Compound  Symmetry  System  Functional  Result
LaIr  P63/mmc  (10-10) surface, 11.5 Å film  hybrid DFT (HSE06)  density of states within about 0.2 eV of the Fermi energy 0.435 states/eV per atom
Nb-Pt compound NbPt2  Immm, orthorhombic  -  r2SCAN-L  density of states within about 0.2 eV of the Fermi energy 0.566 states/eV per atom; Fermi velocity averaged over the Fermi surface 6.077 10⁵ m/s